[DFT (PBEsol)] SrSeO4 (space group Cmcm), (100) surface, 11.2 Å film: conduction band minimum below the vacuum level = 3.69 eV
[r2SCAN+SOC] intermetallic YTaAl (space group P4/nmm), neutral Ta-on-Al antisite (TaAl), 24-atom simulation cell, with respect to the elemental phases: defect formation enthalpy ΔHf = 2.21 eV